DFT results

compound, symmetry, case, functional, remark, ΔEf [eV]
Hf2Ti4C3N3, Cm, "neutral Hf vacancy (next to 2 C and 4 N), 36-atom cell, from the pure elements", r²SCAN+rVV10, doubtful: it includes the strain energy of another functional's geometry, 5.25
Ge2Si, P3m1, "neutral Si vacancy (site 1 of 2), 24-atom cell, Ge-rich", LDA, doubtful: it includes the strain energy of another functional's geometry, 2.64
YB6, Pm-3m, "neutral C interstitial, 28-atom cell, Y-rich", r²SCAN, doubtful: it includes the strain energy of another functional's geometry, 3.69
Mo2 N4 Ta1 W1, P3m1, "neutral molybdenum antisite on the tungsten site, relative to the pure elements, supercell of 32 atoms", PBEsol, -, -0.25
MgO (magnesium oxide), Fm-3m, "neutral magnesium-site vacancy, 54-atom supercell, Mg-rich conditions", LAK, doubtful: it includes the strain energy of another functional's geometry, 8.94
Mg1 O2 Zn1, R-3m, "neutral oxygen-site vacancy, relative to the pure elements, supercell of 28 atoms", r²SCAN+D3(BJ), doubtful: it includes the strain energy of another functional's geometry, 5.81
N5 Nb5 Ta1 Zr2, Pmm2, "neutral zirconium-site vacancy (5-fold site), relative to the pure elements, supercell of 26 atoms", r²SCAN, -, 3.09
Ga3 Hf3 Ti2, P6₃/mcm, "neutral titanium antisite on the gallium site, relative to the pure elements, supercell of 32 atoms", r²SCAN, doubtful: it includes the strain energy of another functional's geometry, 1.99